First-principles data

PBEsol gives ZrMoS5 in Pm (at 6 GPa) (remark: doubtful) a N(E) within ~0.2 eV of EF of 0.200 states/eV per atom.

PBE+SOC gives Ga2NP in P3m1 a N(E) within ~0.2 eV of EF of 0.087 states/eV per atom.

LDA gives CoFe3B2 in #42 (-1.6% isotropic strain within the (010) plane) a net spin moment of 0.81 Bohr magnetons per atom.

PBE predicts that TiNb5N6 in #164 has a N(E) within ~0.4 eV of EF of 0.469 states/eV per atom.

PET-OMAD-S (machine-learned potential) predicts that GaInAg2Te4 in #42 (ε_[010] = +1.2%, uniaxial) has a mean atomic volume of 31.7 Å³ per atom.

r2SCAN predicts that Mo3NbTa in #160 (ε_[1-100] = +1.2%, uniaxial) has a N(E) within ~0.2 eV of EF of 0.478 states/eV per atom, a strain-induced change in total energy of 1.612 meV/atom and a uniaxial normal stress (compression negative) of 2.754 GPa.

r2SCAN gives SiC in #51 (P = 8 GPa) a N(E) within ~0.2 eV of EF of 0.279 states/eV per atom and an average band velocity magnitude at EF of 6.402 10⁵ m/s.

PBE gives wurtzite AlP a calculated Eg^dir of 2.346 eV. Experimentally, AlP (zincblende, F-43m) has a smallest direct gap of 3.62 eV (298 K).

PBE gives A15 Nb3Si in Pm-3n (remark: doubtful: it includes the strain energy of another functional's geometry) a heat of formation of -0.37 eV/atom.

SevenNet-0 (machine-learned potential) predicts that HfSnSi2S8 in #47 has a mean atomic volume of 21.0 Å³ per atom.

PBE gives WSe3 in #191 a bulk modulus K of 57 GPa.

r2SCAN gives 3R-MoSSe in #160 (ε_[11-20] = +1%, uniaxial) an orientationally averaged effective hole mass (harmonic average) of 0.706 mₑ.

PBEsol gives SnZrTi2O8 in #82 (ε_[001] = -2.4%, uniaxial) a mean strain normal to the load axis of 0.506 %.

PBEsol predicts that ZrNbBa2O6 in #123 (-3% isotropic strain within the (100) plane) has a mean atomic volume of 13.6 Å³ per atom.

r²SCAN+rVV10 gives GaPt8Sc2Sb in #160 a calculated energy gap of 0.00 eV.

rev-vdW-DF2 gives CuCo in #65 (remark: doubtful: it includes the strain energy of another functional's geometry) a heat of formation of 0.20 eV/atom.